Calculated properties

[rVV10] Ca₂HgI₄ (R-3m): volume = 40 Å³/atom
[optPBE-vdW] HfFeNiSi2 (I-4m2): lowest optical phonon at the zone centre (negative if imaginary) = 127.8 cm⁻¹
[r²SCAN+rVV10] SrCaPb₂O₆ (Pmc2₁): electron effective mass = 0.50 m_e
[DFT (PBEsol)] LiAg₂Si (Fm-3m): volume = 15 Å³/atom
[DFT (PBEsol)] Pb2AlNbO6 (Fm-3m): calculated smallest direct gap = 2.625 eV
[optB88-vdW] LaPdAs2 (R-3m) (remark: doubtful: it includes the strain energy of another functional's geometry): formation energy = -0.7 eV/atom
[BEEF-vdW] TiSn₂S₂Se₄ (C2/m): formation energy = -0.6 eV/atom
[PET-OMAD-S (machine-learned potential)] CaMgRh₂N₂ (P4/mmm) (remark: without LO-TO splitting): highest zone-center phonon = 756 cm-1
[rMS-RPBEl] Li2GaAlSe4 (I-42m): volume = 24 Å³/atom
[GLLB-SC] Ca₂MgTe₃ (P-3m1): electron effective mass = 0.38 m_e
[PBEsol on HSE06 bands with spin–orbit coupling] GeSi₃ (P-6m2), -1% (0001) biaxial strain: electron mobility at 300 K (mean over directions) = 380.9 cm²/(V s), electron mobility at 300 K (in the strained plane, on average) = 532.8 cm²/(V s), electron mobility at 300 K (normal to the strained plane) = 77.07 cm²/(V s), hole mobility at 300 K (normal to the strained plane) = 1464 cm²/(V s)
[HSEsol] alpha-Sb₂Te₃: calculated band gap = 0.4 eV [measured: band gap = 0.3 eV (rhombohedral)]